1. β-Si3N4(10-10) with surface densities of 4.5 nm⁻² for NH2 and 4.5 nm⁻² for NH, loss peak (mostly the scissor of NH2 bonded to Si) in the infrared difference spectrum (after less before, reacting groups only, field normal to the surface, 20 cm-1 line width) of the step N-H* + Hf(NMe2)4 → N-Hf(NMe2)3* + HNMe2, 1.3 nm² cell: r2SCAN+rVV10 (remark: not checked against measurements; the product may have lower forms) infrared (IR) absorption intensity lost per simulation cell, as for one line of the same height 77 km/mol